Computed values

formula; case; method; remark; Bader charge on Cu in the ground state [e]; Q_Bader of Cu (final state, incl. core-hole charge) [e]
bare (111)-oriented copper surface; "surface Cu atom (bonded to 9 Cu, and to Si of the adsorbate; level with the adsorbate-free surface's top heavy atom; one of 2 alike) beside the adsorbed product of the step SiH3* → SiH2* + H* (earlier: SiH4 dissociates at its bond to H), coverage 1.14 per nm²"; r2SCAN on r2SCAN+rVV10 geometries; the product may have lower forms; -0.15; 0.38